MgSc2Ga (space group Fm-3m)
functional: TPSS
formation energy: -0.4 eV/atom

Ca2GeO4 (space group Fddd)
functional: WC
remark: doubtful: it includes the strain energy of another functional's geometry
formation energy: -2.6 eV/atom

cubic GaIn3N4 (space group P-43m)
functional: MACE-MPA-0 (machine-learned potential)
formation energy: -0.1 eV/atom

monoclinic I2Pb2S2Sn (space group C2/m)
functional: PET-MAD-S 1.6 (machine-learned potential)
formation energy: -0.7 eV/atom

RbK2TlCl4 (space group P2/m)
functional: WC
formation energy: -1.7 eV/atom

triclinic B2S5Sr2 (space group P1)
functional: DFT-PBEsol
formation energy: -1.2 eV/atom

monoclinic Ge4Si (space group C2/m)
functional: PET-OMat-S (machine-learned potential)
formation energy: 0.0 eV/atom

tetragonal AgCu2Ti (space group P4mm)
functional: MS2
remark: doubtful: it includes the strain energy of another functional's geometry
formation energy: 0.0 eV/atom

hexagonal ScTi (space group P-6m2), 3/3 SL
functional: SevenNet-l3i5 (machine-learned potential)
formation energy: 0.0 eV/atom

W4Rh (space group I4/m)
functional: MS-PBEl
remark: doubtful: it includes the strain energy of another functional's geometry
formation energy: 0.2 eV/atom

Ca2HFCl2 (space group P-4m2)
functional: optPBE-vdW
formation energy: -2.6 eV/atom

Na3TaS4 (space group I-42m)
functional: AM05
formation energy: -1.0 eV/atom